Simulation summary

- ordered Rb₁.₅Na₀.₅NpTe₃ (C2/m, monoclinic): r2SCAN+rVV10 volume per atom 38 Å^3/atom